Calculated properties

Within r2SCAN+rVV10, Mo_6 supported on non-terminated Si(100) with a p(2×2) buckled-dimer structure (most stable configuration found, no reaction with the surface) (remark: this method missed its lab check; an atom lies within the surface; may include a change of the surface itself; rests on an intact structure that is metastable against reacting with the surface) is found to have a single-atom removal energy, referenced to an isolated adatom on the surface of 0.91 eV.